Simulation summary

1. an isolated pair of neutral Mn and Tl atoms, lowest electronic state found, classical scattering by the repulsive part of the potential, by centre-of-mass energy: scalar-relativistic ωB97M-V (remark: not checked against measurements) diffusion cross section at 100 eV 4.84 Å², diffusion cross section at 300 eV 2.96 Å², diffusion cross section at 1000 eV 1.63 Å², diffusion cross section at 3000 eV 0.898 Å²
2. isolated neutral B–P diatomic system, lowest-lying state found, classical elastic scattering, repulsive part of the interaction, vs. relative kinetic energy: scalar-relativistic PBE0 (remark: not checked against measurements) diffusion cross section at 100 eV 1.77 Å², diffusion cross section at 300 eV 0.859 Å², diffusion cross section at 1000 eV 0.348 Å², diffusion cross section at 3000 eV 0.122 Å²
3. isolated neutral Mg–Tc diatomic system, lowest-lying state found, classical elastic scattering, repulsive part of the interaction, vs. relative kinetic energy: scalar-relativistic LDA (remark: not checked against measurements) diffusion cross section at 100 eV 3.55 Å², diffusion cross section at 300 eV 2.07 Å², diffusion cross section at 1000 eV 1.01 Å², diffusion cross section at 3000 eV 0.479 Å²
4. isolated neutral Tc–Tl diatomic system, lowest-lying state found, classical elastic scattering, repulsive part of the interaction, vs. relative kinetic energy: scalar-relativistic MP2 (remark: not checked against measurements) diffusion cross section at 100 eV 5.57 Å², diffusion cross section at 300 eV 3.60 Å²
5. isolated neutral P–Mo diatomic system, lowest-lying state found, classical elastic scattering, repulsive part of the interaction, vs. relative kinetic energy: scalar-relativistic PBE0 (remark: not checked against measurements) diffusion cross section at 100 eV 3.80 Å², diffusion cross section at 300 eV 2.31 Å², diffusion cross section at 1000 eV 1.14 Å², diffusion cross section at 3000 eV 0.548 Å²
6. isolated neutral Cl–W diatomic system, lowest-lying state found, classical elastic scattering, repulsive part of the interaction, vs. relative kinetic energy: scalar-relativistic PBE0 (remark: not checked against measurements) diffusion cross section at 100 eV 4.13 Å², diffusion cross section at 300 eV 2.57 Å², diffusion cross section at 1000 eV 1.37 Å², diffusion cross section at 3000 eV 0.704 Å²
7. isolated neutral Na–Te diatomic system, lowest-lying state found, classical elastic scattering, repulsive part of the interaction, vs. relative kinetic energy: scalar-relativistic LDA (remark: not checked against measurements; the basis may hold a barely bound electron too tightly) diffusion cross section at 3000 eV 0.512 Å²
8. isolated neutral Y–Ta diatomic system, lowest-lying state found, classical elastic scattering, repulsive part of the interaction, vs. relative kinetic energy: scalar-relativistic MP2 (remark: not checked against measurements; far from CCSD(T), as second order isn't enough) diffusion cross section at 100 eV 4.90 Å², diffusion cross section at 300 eV 3.21 Å², diffusion cross section at 1000 eV 1.84 Å², diffusion cross section at 3000 eV 1.03 Å²
9. isolated neutral Ar–As diatomic system, lowest-lying state found, classical elastic scattering, repulsive part of the interaction, vs. relative kinetic energy: scalar-relativistic ωB97M-V (remark: not checked against measurements) diffusion cross section at 100 eV 3.87 Å², diffusion cross section at 300 eV 2.23 Å², diffusion cross section at 1000 eV 1.09 Å², diffusion cross section at 3000 eV 0.527 Å²
10. an isolated pair of neutral Y and Sb atoms, lowest electronic state found, classical scattering by the repulsive part of the potential, by centre-of-mass energy: scalar-relativistic LDA (remark: not checked against measurements) diffusion cross section at 100 eV 5.46 Å², diffusion cross section at 300 eV 3.37 Å², diffusion cross section at 1000 eV 1.86 Å², diffusion cross section at 3000 eV 0.989 Å²
11. isolated neutral Cr–Zr diatomic system, lowest-lying state found, classical elastic scattering, repulsive part of the interaction, vs. relative kinetic energy: scalar-relativistic CCSD(T) (remark: not checked against measurements; less sure, as one determinant describes the pair poorly) diffusion cross section at 100 eV 3.61 Å², diffusion cross section at 300 eV 2.35 Å², diffusion cross section at 1000 eV 1.33 Å², diffusion cross section at 3000 eV 0.673 Å²
12. isolated neutral Ar–Cd diatomic system, lowest-lying state found, classical elastic scattering, repulsive part of the interaction, vs. relative kinetic energy: scalar-relativistic CCSD(T) (remark: not checked against measurements) diffusion cross section at 100 eV 4.26 Å², diffusion cross section at 300 eV 2.52 Å², diffusion cross section at 1000 eV 1.34 Å²
13. isolated neutral Zn–Nb diatomic system, lowest-lying state found, classical elastic scattering, repulsive part of the interaction, vs. relative kinetic energy: scalar-relativistic ωB97M-V (remark: not checked against measurements) diffusion cross section at 100 eV 4.11 Å², diffusion cross section at 300 eV 2.53 Å², diffusion cross section at 1000 eV 1.40 Å², diffusion cross section at 3000 eV 0.755 Å²
14. isolated neutral Ne–Sn diatomic system, lowest-lying state found, classical elastic scattering, repulsive part of the interaction, vs. relative kinetic energy: scalar-relativistic MP2 (remark: not checked against measurements) diffusion cross section at 100 eV 3.45 Å², diffusion cross section at 300 eV 2.07 Å², diffusion cross section at 1000 eV 1.01 Å², diffusion cross section at 3000 eV 0.473 Å²
15. an isolated pair of neutral Ar and Sn atoms, lowest electronic state found, classical scattering by the repulsive part of the potential, by centre-of-mass energy: scalar-relativistic MP2 (remark: not checked against measurements) diffusion cross section at 100 eV 4.58 Å², diffusion cross section at 300 eV 2.67 Å², diffusion cross section at 1000 eV 1.38 Å², diffusion cross section at 3000 eV 0.675 Å²
16. isolated neutral Mg–Au diatomic system, lowest-lying state found, classical elastic scattering, repulsive part of the interaction, vs. relative kinetic energy: scalar-relativistic PBE0 (remark: not checked against measurements) diffusion cross section at 100 eV 3.94 Å², diffusion cross section at 300 eV 2.39 Å², diffusion cross section at 1000 eV 1.23 Å², diffusion cross section at 3000 eV 0.616 Å²